DFT results

1. NaAlF$_4$ (P2$_1$/c, #14): r²SCAN, of the electrons alone, at long wavelengths index of refraction (n) 1.365, n$_{max}$ − n$_{min}$ 0.011
2. BiMgI$_2$ (R-3m, #166), non-spin-polarized: rev-vdW-DF2 E$_f$ -0.78 eV atom⁻¹
3. NaGa$_4$ (I4/mmm, #139): phonons alone in PBEsol, at 300 K electron mean free path at 300 K 13.5 nm
4. LiMnTe$_2$ (P4/mmm, #123): DFT (r2SCAN) max. atomic moment 4.32 μB, μ$_{0M}$ 0.50 T, magnitude of the spin polarization at the Fermi level 70 %, energy of the lowest non-ferromagnetic order relative to the ferromagnetic state 48 meV per magnetic atom
5. NaMgBi (Cmc2$_1$, #36): r²SCAN+rVV10 cell volume per atom 27.5 Å³/atom
6. CsSnBi (P-6m2, #187): r²SCAN with spin-orbit coupling r2SCAN+SOC band gap 0.13 eV, r2SCAN topological gap 0.13 eV
7. Li3Y2Co9O18 (C2/m): Boltzmann equation in r²SCAN relative coherence contribution to the lattice thermal conductivity at 300 K (BTE, r2SCAN) 2 %, r2SCAN BTE lattice thermal conductivity at 300 K, averaged over x, y and z 23.46 W/(m K), r2SCAN anisotropy ratio (max/min) of the lattice thermal conductivity κ$_L$ at 300 K 4.1, lowest directional κ$_L$ at 300 K (r2SCAN) 8.17 W/(m K), mode-averaged phonon linewidth normalized by frequency at 300 K with the r2SCAN meta-GGA 0.8 %
8. LiPtH (P-6m2, #187): DFT (r2SCAN) ρ(300 K) 5.2 μΩ cm
9. BaBi (Cmmm, #65): r²SCAN+rVV10 cell volume per atom 37.9 Å³/atom
10. ScZrTcZn (F-43m): DFT (r2SCAN) E$_f$ -0.35 eV atom⁻¹
11. LiRaF3 (Pm-3m), gap: HSE06, wavelength: 193, thickness: 500: r²SCAN with independent particles and HSE06's gap, at 193 nm refractive index at 193 nm (for photon energies below the direct gap) 1.68, birefringence at 193 nm (if below the direct band gap) 0.000
12. NaBeN (P4/nmm, #129), carriers: electrons: PBEsol, with HSE06's band energies μ$_n$ from full matrix elements, maximum over axes 110 cm² V⁻¹ s⁻¹, μ$_n$ in the basal plane of a hexagonal, trigonal or tetragonal structure 110 cm² V⁻¹ s⁻¹, electron mobility along the c axis of a tetragonal, trigonal or hexagonal crystal 61 cm² V⁻¹ s⁻¹, weighted electron mobility μ(m*$_{DOS}$/m$_e$)^(3/2) 39 cm² V⁻¹ s⁻¹, electron momentum scattering time 31 fs, acoustic-mode share of the resistance to electron transport, to the nearest 5 percent 30 %
13. B2CsO6Ta (R-3m, rhombohedral): DFT (r2SCAN) crystallographic density D$_x$ 5.01 g/cm³, energy of cohesion 6.58 eV atom⁻¹
14. Lu2CdSe4 (Fd-3m): r²SCAN+rVV10 cell volume per atom 27.2 Å³/atom
15. KCdPS$_4$ (I-4, #82): hybrid DFT (HSE06) calculated smallest valence-to-conduction band separation at the same k-point 3.18 eV
16. Na$_2$ZnTe$_2$ (Ibam, #72): r²SCAN+rVV10 E$_f$ -0.87 eV atom⁻¹